{"compound": "Ti6Ga2C", "space_group": "P4/mmm", "method": "DFT-PBEsol", "atomic volume [A^3/atom]": 14.7}
{"compound": "Y4TlS2", "space_group": "Cmcm", "method": "DFT-r2SCAN", "formation energy [eV per atom]": -1.51}